DFT results

We ran HSE06 on K2HgO2 [I4/mmm] and found that its calculated bandgap energy is 3.4 eV.

When Ho5O4(TeO3)2Cl3 [C2/m, no. 12] is calculated with r2SCAN (remark: 4f levels left out), the calculated Eg (direct) is 4.10 eV, the calculated band-gap energy (incl. SOC) is 3.94 eV and the calculated SOC-corrected minimum direct gap is 4.07 eV.

When Mg2Pd2Sn [Immm, no. 71] is calculated with r2SCAN, the formation energy is -0.5 eV atom⁻¹.

We ran r2SCAN on Ba2Hg(BO3)2 [C2/m] and found that its formation energy is -2.5 eV atom⁻¹.

When BiCm3Sn4O14 [R-3m, no. 166] is calculated with HSE06, the calculated Eg (direct) is 4.13 eV and the calculated band-gap energy (incl. SOC) is 3.38 eV.

We ran r2SCAN+rVV10 on KLiLa2Br8 [P2/m] and found that its electron effective mass along the b axis is 16 m₀.

When ZrPdCuZn [F-43m] is calculated with r2SCAN, the B0 is 144 GPa.

When Li3Ce2NpS6 [C2/m] is calculated with r2SCAN, the 3p orbital population per S atom (occupied states) is 4.8 and the occupied S 3p band center relative to the valence band maximum is -3.36 eV.